Formula & System & Functional & Remark & Molybdenum 3d5/2 electron binding energy below the Fermi level after calibration against a single experimental peak [eV] & Mo 3d5/2 binding energy shift relative to the substrate peak [eV] & Mo 3d5/2 CLS in the initial-state approximation, relative to the substrate peak [eV] & Final-state contribution to the Mo 3d5/2 core-level shift relative to the substrate peak [eV] \\
\hline
Mo(110), with half a layer of O in threefold hollows (2×1) & surface Mo atom (bonded to O and 10 Mo, and to C of the adsorbate; 1.0 Å below the adsorbate-free surface's top heavy atom) beside reacted ZnEt2 (split into C2H5Zn (on Mo) and C2H5 (on Mo)), coverage 0.89 per nm² & r2SCAN ΔSCF on r2SCAN+rVV10 geometries & its lab check passed, but had no case like this; other products may be lower & 228.15 & 0.25 & 0.30 & -0.05 \\